DFT results

bare TiN(100), inhibitor layer of butanal (bound by butanal → C4H7O* + ½ H2), 1.78 nm² cell
functional: optB88-vdW//r2SCAN+rVV10
remark: r2SCAN+rVV10 missed its lab check on layers' densities and losses
reaction energy per molecule for raising the grafting density from 0 to 0.6 nm⁻²: -1.39 eV
reaction energy per molecule for raising the grafting density from 0.6 to 1.1 nm⁻²: -1.50 eV
reaction energy per molecule for raising the grafting density from 1.1 to 2.2 nm⁻²: -1.57 eV
reaction energy per molecule for raising the grafting density from 2.2 to 2.8 nm⁻²: -1.56 eV
reaction energy per molecule for raising the grafting density from 2.8 to 3.9 nm⁻²: -1.40 eV
reaction energy per molecule for raising the grafting density from 3.9 to 4.5 nm⁻²: -1.07 eV

(-111) face of bare monoclinic ZrO2, ordered monolayer of the alcohol C18H38O (R-OH → RO* + H*, R = octadecyl, H* on a surface anion)
functional: optB88-vdW on rev-vdW-DF2 geometries
remark: not checked against measurements; a small difference, which magnifies errors; at one density or more, protons moved, so the layer isn't quite the equation's product
incremental reaction energy per added molecule (2.25 → 4.51 nm⁻², negative if exothermic): -3.3 eV